DFT results

Q: What does HSE give for hexagonal Fe2Ge (remark: doubtful; without LO-TO splitting)?
A: The top zone-centre optical mode is 247 cm^-1.